DFT results

When Sc₅Pd₃ (space group No. 193) is calculated with r2SCAN meta-GGA, the colour CIELAB (L*) is 78, the colour CIELAB (a*) is 0.00, the colour CIELAB (b*) is 12 and the colour CIELAB (C*) is 12.
When TiFe₂P₂ (space group No. 164) is calculated with r2SCAN meta-GGA, the colour CIELAB (L*) is 76, the colour CIELAB (a*) is 0.00, the colour CIELAB (b*) is 1 and the colour CIELAB (C*) is 1.
When ScZn₂Al₂ (space group No. 139) is calculated with r2SCAN meta-GGA, the colour CIELAB (L*) is 81, the colour CIELAB (a*) is -2, the colour CIELAB (b*) is 1 and the colour CIELAB (C*) is 2.
We ran r2SCAN meta-GGA on NaPdPb (space group Fmmm) and found that its colour CIELAB (L*) is 80, its colour CIELAB (a*) is 2, its colour CIELAB (b*) is 5 and its colour CIELAB (C*) is 5.